Computed values

crystal & space group & theory & result \\
\hline
orthorhombic BiLuO$_{3}$ & Pnma & hybrid DFT (HSE06) & computed energy band gap 3.2 eV \\
Si4B2O11 & I-4m2 & DFT (PBE) & D$_{calc}$ 1.21 g/cm^3; ΔE vs. competing phases 26 meV atom⁻¹; cohesive energy E$_{c}$ 6.47 eV/atom \\
monoclinic TbRb$_{3}$S$_{3}$ & C2/m & DFT (r2SCAN) & D$_{calc}$ 3.29 g/cm^3; ΔE vs. competing phases 72 meV atom⁻¹ \\
SrNiF6 & R-3m & r²SCAN+U & D$_{calc}$ 4.48 g/cm^3 \\